With HSE06+D3, we obtain for hafnium trisulphide (#11) (+1.8% shear strain between [100] and [010]) a nearest-neighbor distance averaged over all atoms of 2.312 Å, a minimum first-shell coordination distance d_min of S of 2.056 Å and a d_max from S to its first coordination shell of 2.696 Å.